{"compound": "MgPdGa2", "space_group": "Cmcm, No. 63", "method": "DFT-r2SCAN", "electrons per atom (filled shells, Pd 4d)": 9.3, "band centre from the Fermi level (filled shells, Pd 4d) [eV]": -3.91, "electrons per atom (filled shells, Ga 4s)": 1.2, "band centre from the Fermi level (filled shells, Ga 4s) [eV]": -6.55, "electrons per atom (filled shells, Ga 4p)": 2.4, "band centre from the Fermi level (filled shells, Ga 4p) [eV]": -3.42}